| Compound | Symmetry | Theory | Result |
|---|---|---|---|
| MoPaDyO₆ | #102 | r²SCAN | effective density of valence states at 300 K 4.3e+20 per cm³; distance to the next valence band of its spin 0.00 eV; distance to the valence top of the other spin 2.28 eV |
| RuHgTlCl₆ | #5 | r²SCAN+rVV10 | effective density of valence states at 300 K 2.9e+19 per cm³; distance to the next valence band of its spin 0.03 eV; distance to the valence top of the other spin 0.34 eV |
| SrAm₂P₂O₈ | #166 | r²SCAN | effective density of valence states at 300 K 1.9e+21 per cm³; distance to the next valence band of its spin 0.00 eV |
| MoAc₂LiO₆ | #14 | r²SCAN+U | effective density of valence states at 300 K 1e+20 per cm³; distance to the next valence band of its spin 0.13 eV; distance to the valence top of the other spin 1.92 eV |
| MnSO4·5H2O | P-1 | r²SCAN+U+rVV10 | effective density of valence states at 300 K 5.2e+20 per cm³; distance to the next valence band of its spin 0.25 eV; distance to the valence top of the other spin 1.85 eV |
| PuCoF₆ | #148 | r²SCAN+U | effective density of valence states at 300 K 1.5e+21 per cm³; distance to the next valence band of its spin 0.00 eV; distance to the valence top of the other spin 1.04 eV |
| Re2O4Cl5 | P1 | r²SCAN+rVV10 | effective density of valence states at 300 K 9.6e+20 per cm³; distance to the next valence band of its spin 0.92 eV; distance to the valence top of the other spin 0.80 eV |
| C₄H₁₇MnN₃O₁₀S | #2 | r²SCAN+U+rVV10 | effective density of valence states at 300 K 2.8e+20 per cm³; distance to the next valence band of its spin 0.22 eV; distance to the valence top of the other spin 0.57 eV |